| compound | symmetry | theory | result |
|---|---|---|---|
| Ca2LaNbO6 | #4 | r2SCAN | volumetric mass density 4.97 g/cm3; energy above the convex hull of competing phases -13 meV per atom; cohesive energy of the solid 6.53 eV/atom |
| AuIn | #194 | r2SCAN | volumetric mass density 11.59 g/cm3; energy above the convex hull of competing phases -27 meV per atom; cohesive energy of the solid 3.19 eV/atom; total density of states (TDOS) at E_F 0.41 per eV per atom |